DFT results

According to HSE06, MgCdO2 (R-3m) has a net spin moment of 0.00 Bohr magnetons per atom.
According to r2SCAN, 211 MAX phase Ti₂AlC has a net spin moment of 0.00 Bohr magnetons per atom.
At the PBEsol level, NaCl-type protactinium monocarbide shows a net spin moment of 0.00 Bohr magnetons per atom.
At the HSE06 level, Sc₃MoO₆ (R3̄) shows a net spin moment of 0.00 Bohr magnetons per atom.
At the HSE06 level, Ba2Sc2O5 (Ima2) shows a net spin moment of 0.00 Bohr magnetons per atom.
According to r2SCAN, potassium magnesium hydride (Pm3̄m) has a net spin moment of 0.00 Bohr magnetons per atom.
According to r2SCAN, Ti₄ON (I4₁md) has a net spin moment of 0.00 Bohr magnetons per atom.
According to r2SCAN, Mn₄C (Pm3̄m) has a net spin moment of 1.10 Bohr magnetons per atom.
At the r²SCAN+rVV10 level, Ba₃NbO₆ (P1) (remark: the magnetic order is undecided) shows a net spin moment of 0.10 Bohr magnetons per atom.
According to r²SCAN+rVV10, GdSbTe₃ (Pnma) (remark: the magnetic order is undecided) has a net spin moment of 0.00 Bohr magnetons per atom.
According to r2SCAN, Li₂ZnSiS₄ (Pc) has a net spin moment of 0.00 Bohr magnetons per atom.
At the r2SCAN level, NiRh₆Ga₅ (Immm) shows a net spin moment of 0.00 Bohr magnetons per atom.
At the optB86b-vdW level, SbTe (P-3m1) shows a net spin moment of 0.00 Bohr magnetons per atom.
According to optB86b-vdW, Y3Si2 (P4/mbm) has a net spin moment of 0.00 Bohr magnetons per atom.
According to vdW-DF-cx, CdInAsS (R3m) has a net spin moment of 0.00 Bohr magnetons per atom.
At the r2SCAN level, CaMnSe₂ (R3̄m) shows a net spin moment of 0.00 Bohr magnetons per atom.
According to r²SCANh, Mg₄TeSe₂S (Pmn2₁) has a net spin moment of 0.00 Bohr magnetons per atom.
According to r2SCAN, Mg₂InSn₃ (Cmmm) has a net spin moment of 0.00 Bohr magnetons per atom.
According to r2SCAN, MgPdF₆ (Fm3̄m) has a net spin moment of 0.00 Bohr magnetons per atom.
At the r2SCAN level, Lu₂WO₆ (P2/c) shows a net spin moment of 0.00 Bohr magnetons per atom.
At the r2SCAN level, Ba₆Cd₂Zn (Fmmm) shows a net spin moment of 0.00 Bohr magnetons per atom.
At the r²SCAN+rVV10 level, InSbSe (C2/m) shows a net spin moment of 0.00 Bohr magnetons per atom.
According to r2SCAN, Co₆H (P3̄1m) has a net spin moment of 1.49 Bohr magnetons per atom.
According to r2SCAN, CuAg (P4/mmm) has a net spin moment of 0.00 Bohr magnetons per atom.
At the r²SCAN+U level, NiAsO3 (P-31m) shows a net spin moment of 0.00 Bohr magnetons per atom.
At the r2SCAN level, wurtzite zinc telluride (P6₃mc) shows a net spin moment of 0.00 Bohr magnetons per atom.
According to HSE06, K₃NbO₄ (I4̄2m) has a net spin moment of 0.00 Bohr magnetons per atom.
At the PBEsol level, BaAgIn₄ (Cmcm) shows a net spin moment of 0.00 Bohr magnetons per atom.
According to r2SCAN, PbSc₂S₄ (Pnma) has a net spin moment of 0.00 Bohr magnetons per atom.
According to r2SCAN, In₂GeS (I4̄2d) has a net spin moment of 0.00 Bohr magnetons per atom.
At the r2SCAN level, KLiSn (I4/mmm) shows a net spin moment of 0.00 Bohr magnetons per atom.
According to r2SCAN, HoTl (Pm3̄m) (remark: 4f moments left out) has a net spin moment of 0.00 Bohr magnetons per atom.